DFT results

Compound & Space group & Case & Method & Remark & Result \\
\hline
pair of neutral Sr and Sn atoms in vacuum & - & lowest-lying state found, classical elastic scattering, repulsive part of the interaction, vs. relative kinetic energy & scalar-relativistic PBE0 & not checked against measurements & cross section for momentum transfer at an energy of 100 eV 5.40 Å²; cross section for momentum transfer at an energy of 300 eV 3.31 Å²; cross section for momentum transfer at an energy of 1000 eV 1.83 Å²; cross section for momentum transfer at an energy of 3000 eV 0.965 Å² \\
Cu2O & Pn-3m & K on Cu's site & hybrid DFT (HSE06) & - & only stable charge state 0.00 e \\
NiAl & Pm-3m & Ag migration by the vacancy mechanism, on Al's site, paired with a vacancy of Al & DFT (r2SCAN) & this method missed its lab check & diffusion activation energy at constant vacancy concentration 2.05 eV \\
wurtzite GaN with Be on 8.33% of the cation sites and Ge on 8.33% of the cation sites & - & stress-free, one quasi-random Ga40Be4Ge4N48 cell, single domain & DFT (PBEsol) & not checked against measurements & piezoelectric constant e33 0.64 C m⁻²; piezoelectric constant e31 -0.40 C m⁻²; piezoelectric constant e15 -0.26 C m⁻²; e31,f -0.55 C m⁻² \\
aqueous-phase reaction of HF with Si(SiH₃)₂(OH)-SiH₃ (Si cluster model) that breaks the Si-Si bond & - & 3 additional explicit water molecules, 1 M etchant, associative mechanism & PBE0-D3(BJ)/SMD//B3LYP-D4 & this method missed its lab check & G(reactant complex) − G(separated reactants) at 25 °C 13.9 kJ/mol; relative Gibbs free energy of TS1 (Si-F bond forming and 2 H transfers, 25 °C, separated reactants set to zero) 66.1 kJ/mol; ΔG of the adduct intermediate with respect to the separate reactants at 25 °C 69.0 kJ/mol; Gibbs free energy of TS2 (Si–Si cleavage with 2 H transfers) relative to the separated reactants at 25 °C 97.1 kJ/mol; Gibbs free energy of the product complex relative to the separated reactants at 25 °C -60.3 kJ/mol \\
SiO₂ in the amorphous state & - & reaction Si-O + NH3 → Si-NH2 + H-O of one molecule with one Si-O bond, single site chosen for a low-energy TS and product: bond length 1.65 Å, Si under attack bound to 4 O, departing O bound to 2 Si with a bond angle of 157° & r²SCAN on r²SCAN+rVV10 geometries & barely checked against measurements; a learned potential made the glass; probably about 0.2 eV too low, to judge by coupled cluster on molecules & transition state energy E_TS (referenced to the free gas and pristine glass) 0.48 eV; barrier to reaction from the molecule's energetically most favourable state beside the bond 0.53 eV \\
the L12 Al3Sc(111) / 4 atomic planes of hcp Ru(0001) / L12 Al3Sc(111) junction & - & listed from the bottom up, matched at 3:13:3 surface cells, strained by up to 1.8%, each crystal's close-packed rows turned from the last one's by 16° then 16°, the two leads aligned & RPBE & the same calculation in r2SCAN missed its lab check; an idealized interface & work of adhesion W_ad between the Ru layer and the top Al₃Sc layer 3.28 J/m² \\
monoclinic HfO2(010) between TiN(001) electrodes with 7.5 more O per nm² & - & O atom (bonded to 2 Ti at 1.76 to 2.13 Å and 1 Hf at 2.09 Å; 3.1 Å from the defect's centre; 2.0 Å into the monoclinic HfO2(010) from the electrode's outer plane) at Si on Hf's site (3.4 Å into the monoclinic HfO2(010) from the electrode's outer plane) in a stack & DFT (r2SCAN) & one small model of the interface & O Bader charge (ground state) -1.11 e; number of electrons gained by the core-ionized atom in bands within ~1 eV of E_F 0.00 \\
aqueous [Mg(C₄H₄O₆)(H₂O)₅] complex & - & octahedral, singlet, ligand bound by 1 carboxyl O, protonated at alcohol O ×2; ligand, in any protonation state: L-tartrate & B3LYP-D4/C-PCM with no outer waters & - & magnesium–carboxyl oxygen bond length 2.055 Å; d_min(Mg–OH2) 2.085 Å; length of the longest magnesium–water bond 2.104 Å \\
Σ13 (320)[001] STGB in CsCl-type IrAl & - & - & DFT (PBEsol) & not checked against measurements & W_sep 3.21 J/m² \\
hydroxylated m-ZrO₂(1̄11) with 4.5 × 10¹⁴ bridging OH/cm² & - & reaction [C5H13O2Si]* + Ru(EtCp)2 → EtCp* + [C5H13O2Si]Ru(EtCp)* (Ru(EtCp)2 = bis(ethylcyclopentadienyl)ruthenium) at a full inhibitor layer of trimethoxy(propyl)silane (bound by Si(nPr)(OMe)3 + H* → SiC5H13O2* + CH4O; 2.3 per nm²), surface cell area 1.33 nm² & rev-vdW-DF2//r²SCAN+rVV10 & not checked against measurements; from a constrained structure, not a true saddle & ΔE_TS (vs. separated reactants) 4.85 eV; barrier height measured from the adsorbed state 5.42 eV \\
polycrystalline bcc Mo interconnect line with a 0.5 nm nonconducting liner & - & trench AR 2, 295 K, non-specular walls, grains one line-width long & PBEsol + a Boltzmann-Landauer line model & not checked against measurements; some of the line model's inputs missed their lab checks; the grain boundaries' resistance may not be converged & normalized line resistance R/L for a 8 nm trench width 2210 Ω/μm; normalized line resistance R/L for a 10 nm trench width 1130 Ω/μm; normalized line resistance R/L for a 15 nm trench width 353 Ω/μm; normalized line resistance R/L for a 20 nm trench width 161 Ω/μm; normalized line resistance R/L for a 50 nm trench width 16.0 Ω/μm \\
rutile SnO₂ & - & H on the O site (H_O), charge state +1 & r²SCAN + T-matrix & not checked against measurements; the defect's scattering is probably a little low; a weak resonance can come from the cell's size; rough, as a distortion around the defect is nearly unstable & phonon-scattering resonance frequency f_res 2.0 THz \\
bare Si(001) slab with the (2×1) reconstruction & - & band of the Si-Cl stretch of Cl bonded to Si (one mode per cell) at the reacting site after the step SiH3Cl(g) → SiH2Cl* + H* (at the two atoms of one dimer (bare Si and bare Si)), 2.4 nm² surface cell & r²SCAN+rVV10 & the product may have lower forms & mean bond distance of the stretching bonds 2.071 Å; longitudinal interatomic force constant (Cartesian IFC) of the bond 13.6 eV/Å²; participation of the named motion in the band 75 % \\
gas-phase reaction MoH2Cp2 + Si(NH2)4 → MoH(NH2)Cp2 + SiH(NH2)3 & - & second reactant: a molecular model of an amino group; surface modeled: silicon nitride & ωB97X-D3(BJ) & - & entropy of reaction at 298 K and 1 bar 26.8 J/(mol K); ΣZPE(products) − ΣZPE(reactants) -0.7 kJ/mol \\
α-Al₂O₃ & - & Zn–C defect pair (Zn_Al–C_Al), charge +2, C1 symmetry, local vibrational mode: the highest of 3, mainly a stretch of O-C & DFT (r2SCAN) & its lab check passed, but had no case like this & Δω_harm (¹²C→¹³C at defect C) -41.6 cm-1; ¹⁶O → ¹⁸O isotope shift of the harmonic frequency for an O atom 1.28 Å from the defect C atom -14.5 cm-1 \\
gaseous FeCpH(CO)2⁻ & - & doublet, anion of: dicarbonyl(cyclopentadienyl)hydridoiron & ωB97X-D3(BJ) & - & net atomic charge of iron in the Hirshfeld scheme -0.06 e; q_Hirshfeld(Cp) -0.39 e; Hirshfeld charge on the terminal H atom bonded to the central Fe -0.10 e; stockholder (Hirshfeld) charge on each carbon monoxide ligand -0.23 e; Hirshfeld spin population on the Fe atom 0.86; Cp spin population (Hirshfeld) 0.14 \\
aluminum arsenide (AlAs) & - & Si–O defect pair (Si_Al–O_As), charge +1, C3v symmetry, local vibrational mode: the 2nd highest of 5, mostly of atoms other than the defect's O and Si & PBEsol at r²SCAN's lattice & may lie within the host's longitudinal optical band & harmonic wavenumber for a supercell of 64 lattice sites with single-k-point sampling 402 cm-1 \\
surface obtained by adsorbing 6.8 HCl per nm² on the bare (111) face of bixbyite-structured In₂O₃ & - & 1.78 nm² supercell & r²SCAN+rVV10 & a rebuilt layer, which a real surface needn't reach; from a provisional projection & average ICOHP of the Cl-In bonds for added Cl coordinated to 1 In -4.98 eV; average covalent bond order ICOBI between Cl and In for newly added Cl bonded to 1 In 0.71 \\
amorphous In-Ga-Zn oxide (In:Ga:Zn = 1:1:4) & - & Zn atom (bonded to 4 O; 2.49 Å from the defect) at interstitial H (charge -1; as a hydroxyl; nearest metals Zn at 2.5 Å, Zn at 2.6 Å, In at 2.7 Å, In at 2.8 Å and Zn at 2.9 Å) & LAK on r²SCAN geometries & such values missed their lab check; a learned potential made the glass; it may ionize in a larger cell; metals trap two of the electrons, and in HSE06 such forms are almost never as stable as charge +1 & ⁶⁷Zn quadrupole coupling C_Q (eQV_zz/h) 15.5 MHz \\
the gas-phase reaction Zr(tBu)(OMe)3 → Zr(OMe)3 + tBu & - & - & PBE0-D3(BJ) & not checked against measurements & DH_298 (bond dissociation enthalpy) 236.2 kJ/mol; reaction entropy at 298 K and 1 bar 203 J/(mol K) \\
a-In–Ga–Zn–O with cation ratio In:Ga:Zn = 1:3:2 & - & Zn atom (bonded to 4 O; 3.15 Å from the defect) at interstitial H (charge +1; as a hydroxyl; nearest metals Ga at 2.3 Å, Zn at 2.7 Å, In at 2.7 Å, Ga at 2.9 Å and In at 2.9 Å) & LAK on r²SCAN geometries & such values missed their lab check; a learned potential made the glass & ⁶⁷Zn quadrupole coupling C_Q (eQV_zz/h) -20.3 MHz \\
C-type Y₂O₃ & - & O–O defect pair (Oᵢ–Oᵢ), most favourable atomic arrangement for each defect charge & DFT (r2SCAN) & not checked against measurements & transition level ε(+1/0) measured from the VBM 0.14 eV; pressure derivative of the (+1/0) level position above the valence-band maximum -14 meV/GPa; pressure coefficient of E_C − ε(+1/0) 41 meV/GPa \\
borophosphosilicate glass with three B and two P to 14 Si (modelled as Si28B6P4O75) & - & reaction P-O + HF → P-F + H-O of one molecule with one P-O bond, at one 1.57 Å bond picked for a low transition state and for a low product, with the attacked P bonded to 4 O, and the leaving O to 1 P and 1 Si at an angle of 151° to the bond & r²SCAN on r²SCAN+rVV10 geometries & the same calculation in r2SCAN+rVV10 missed its lab check on reaction energies; the glass is a bond-switching model & reaction energy relative to the gas-phase molecule and the pristine glass (negative = exothermic) -0.61 eV \\